Crystal  Space group  Case  Functional  Result
Cu2Sb-type MnAlGe  P4/nmm  Si substituting for Mn, 1 in 8  PBEsol  mean density of states in a window of roughly ±0.4 eV centred on E_F 0.535 states/eV per atom; electron spin polarization in an energy window around E_F -28.43 %; cell spin magnetic moment 10.53 μB; largest on-site spin moment 1.982 μB
MgZr12Al3  P4/mmm  Pb(Al) center (site 2 of 2), 1 of 6 replaced  r2SCAN+rVV10  mean density of states in a window of roughly ±0.4 eV centred on E_F 0.875 states/eV per atom